| compound | symmetry | case | experimental value | theory | remark | result |
|---|---|---|---|---|---|---|
| hexagonal Ca-Cu compound CaCu₅ | #191 | - | - | DFT (PBEsol) | doubtful | phonon resistivity ρ_ph parallel to c at T = 300 K 3.967 μΩ cm |
| hexagonal Be | #194 | -2.4% strain applied along the [0001] axis | unstrained Be (P63/mmc): electron–phonon coupling constant 0.24 (empirical value); unstrained Be (hexagonal, P63/mmc): resistivity 4.3 μΩ cm (single crystal, along c, 298 K) | r2SCAN meta-GGA | - | phonon resistivity ρ_ph parallel to c at T = 300 K 3.533 μΩ cm; λ 0.177; average distance an electron travels between collisions at 300 K 64.96 nm |
| hexagonal Ru-Cu compound RuCu | #187 | - | - | r2SCAN meta-GGA | - | phonon resistivity ρ_ph parallel to c at T = 300 K 20.81 μΩ cm; λ 0.730 |
| hcp Zn | P63/mmc | - | resistivity 6 μΩ cm (along c, heading says room temperature, text says near 0 C), electron–phonon coupling constant 0.38 (by McMillan's formula, from measured Tc with mu* = 0.13) | DFT (PBEsol) | - | phonon resistivity ρ_ph parallel to c at T = 300 K 8.756 μΩ cm; λ 0.552; average distance an electron travels between collisions at 300 K 13.29 nm |
| Ti2CSn MAX phase | P63/mmc | -2% uniaxial strain along [0001] | - | DFT (PBEsol) | doubtful: the result may have an error that comes from the set-up or the analysis | phonon resistivity ρ_ph parallel to c at T = 300 K 24.00 μΩ cm |
| anti-CdI2-type Ag₂O | - | - | - | r2SCAN meta-GGA | - | phonon resistivity ρ_ph parallel to c at T = 300 K 36.89 μΩ cm; λ 0.485; average distance an electron travels between collisions at 300 K 3.538 nm |
| trigonal Ag-In compound Ag₃In | #164 | - | - | r2SCAN meta-GGA | - | phonon resistivity ρ_ph parallel to c at T = 300 K 5.739 μΩ cm; λ 0.352; average distance an electron travels between collisions at 300 K 17.70 nm |
| hcp Sr | - | - | Sr (fcc, Fm-3m): resistivity 13.5 μΩ cm (300 K) | r2SCAN meta-GGA | doubtful | phonon resistivity ρ_ph parallel to c at T = 300 K 10.46 μΩ cm |